When a Sc(Zr)-C(O) pair in monoclinic zirconium(IV) oxide in P2₁/c, No. 14 (charge +1, spin 1, on the O site with 3 Zr at a mean 2.09 Å, about C1 symmetry, nucleus: Zr with 6 O at 2.04 to 2.33 Å and 1 C at 2.46 Å, 2.46 Å from the atom with the most spin) is calculated with r2SCAN on HSE06 geometries (remark: the isotropic part is numerically unsure by about 3 MHz; the isotropic part lacks core polarization; in a test radical the isotropic part was over 25% off the all-electron value), the isotropic ⁹¹Zr HFCC is -24.7 MHz.